DFT results

At the DFT-PBEsol level, a (0001) film of MgAg3 (about 7 Å thick) shows a work function of 4.35 eV.
According to DFT-PBEsol, Zn-site In (InZn) in Cs2MnZnF6 (Fm-3m) (1 out of 4) has a net spin moment of the cell of 19 μB and a largest spin moment on one atom of 4.380 μB.
At the DFT-PBEsol level, the (10-10) surface of WTi2O6 (P-31m) (17.2 Å film) (remark: doubtful) shows a work function of 3.45 eV.
According to DFT-HSE06, CsRbMgI4 (I4mm) has a density of 3.892 g/cm³, a mean distance to the nearest neighbour of 3.171 Å, a lattice constant a of 5.863 Å, a lattice constant c of 18.62 Å, a mean distance from Cs to its 9 nearest neighbours of 4.031 Å and a mean distance from Rb to its 9 nearest neighbours of 3.993 Å.
According to MACE-MPA-0 (machine-learned potential), Ta3V3Pt2 (R32) has a transverse speed of sound in a polycrystal of 2.666 km/s and an elastic Debye temperature of 353.6 K.
According to DFT-HSE06, a neutral Pd-site vacancy (VPd) in Hf2PdH2 (I4/mmm) (25-site supercell, all Δμ = 0 relative to the elemental phases) (remark: doubtful: it includes the strain energy of another functional's geometry) has a formation energy of 2.61 eV.
At the DFT-HSE06 level, a (001) slab of Gd2S3-type Y2O3 (19.2 Å thick) shows an electron affinity of 1.25 eV. In the lab, Y2O3 (Ia-3) shows an electron affinity of 1.84 eV.
At the HSE12s level, a neutral S vacancy in Ti7As2S2 (Imm2) (33-atom cell) shows a density of states within about 0.4 eV of the Fermi level of 0.533 states/eV per atom.
According to HSEsol+SOC, a (11-20) slab of BaSrRhGe (R3m) (8.6 Å thick) (remark: doubtful: it includes the strain energy of another functional's geometry) has a surface energy of 0.59 J/m².
At the DFT-HSE06 level, Pb substituting for In in Ba4ZnIn2 (I4/mmm) (1 in 8) shows a density of states within about 0.4 eV of the Fermi level of 0.770 states/eV per atom.
At the SevenNet-0+D3(BJ) (machine-learned potential) level, a sheet of CuAsF5 (C2/c) (1L nanosheet) (remark: not the ground state) shows a formation energy of -1.70 eV per atom.
According to r²SCAN+SOC, LaPd2ZnHg (F222) has a density of states within about 0.4 eV of the Fermi level of 0.492 states/eV per atom.
At the DFT-PBEsol level, the (100) surface of Y2IrGe (P21/m) (10.7 Å film) shows a calculated band gap of 0.00 eV.
According to N12, a (11-20) slab of Sc2CS (P6_3/mmc) (8.5 Å thick) has an electron affinity of 3.58 eV.
At the DFT-PBEsol level, a (010) slab of Co5Pt6Cu (Cmmm) (11.4 Å thick) shows a mean distance to the nearest neighbour of 2.553 Å, a distance between the film's outermost nuclei of 9.457 Å and a shortest distance between two atoms of 2.499 Å.
At the rMS-RPBEl level, Ag substituting for Ir in Ir4Cu (I4/m) (6.25% Ag) shows a density of states within about 0.4 eV of the Fermi level of 0.910 states/eV per atom.